| Compound | Case | Functional | Remark | Result |
|---|---|---|---|---|
| amorphous InGaZnO4 of low density (5.24 g/cm³) | metal with a share of the trapped electrons at an O vacancy (charge 0) | HSE06 on r²SCAN geometries | such values missed their lab check; a learned potential made the glass; some sites aren't minima in HSE06; some sites include a lasting rearrangement of the glass | site-averaged magnitude of the ⁷¹Ga NMR quadrupolar coupling C_Q (24 such Ga sites) 21.3 MHz; minimum absolute ⁷¹Ga quadrupolar coupling constant C_Q among 24 sites where that atom is Ga 9.9 MHz; ⁷¹Ga QCC magnitude (C_Q), max. of 24 sites where the metal is Ga 37.9 MHz; standard deviation (1σ) of the magnitude of the ⁷¹Ga quadrupolar coupling constant C_Q over 24 sites where that atom is Ga 7.7 MHz |
| amorphous In-Ga-O with In:Ga = 1:5 | nearest metal to an H on metal at an O vacancy holding two H (charge 0) | HSE06 on r²SCAN geometries | such values missed their lab check; a learned potential made the glass | site-averaged magnitude of the ⁷¹Ga NMR quadrupolar coupling C_Q (4 such Ga sites) 26.4 MHz; minimum absolute ⁷¹Ga quadrupolar coupling constant C_Q among 4 sites where that atom is Ga 14.0 MHz; ⁷¹Ga QCC magnitude (C_Q), max. of 4 sites where the metal is Ga 35.1 MHz; standard deviation (1σ) of the magnitude of the ⁷¹Ga quadrupolar coupling constant C_Q over 4 sites where that atom is Ga 8.9 MHz |
| amorphous mixed oxide of indium, gallium and zinc in the atomic proportions 2:1:1 | metal with a share of the trapped electrons at an O vacancy (charge 0) | r2SCAN meta-GGA | such values missed their lab check; a learned potential made the glass; some sites may ionize in a larger cell | ⁷¹Ga QCC magnitude (C_Q), max. of 16 sites where the metal is Ga 31.3 MHz; standard deviation (1σ) of the magnitude of the ⁷¹Ga quadrupolar coupling constant C_Q over 16 sites where that atom is Ga 5.4 MHz |
| amorphous In-Ga-Zn oxide (In:Ga:Zn = 1:2:1) | metal with a share of the trapped electrons at an O vacancy (charge 0) | HSE06 on r²SCAN geometries | such values missed their lab check; a learned potential made the glass; some sites include a lasting rearrangement of the glass | site-averaged magnitude of the ⁷¹Ga NMR quadrupolar coupling C_Q (19 such Ga sites) 18.8 MHz; minimum absolute ⁷¹Ga quadrupolar coupling constant C_Q among 19 sites where that atom is Ga 6.4 MHz; ⁷¹Ga QCC magnitude (C_Q), max. of 19 sites where the metal is Ga 28.5 MHz; standard deviation (1σ) of the magnitude of the ⁷¹Ga quadrupolar coupling constant C_Q over 19 sites where that atom is Ga 6.4 MHz |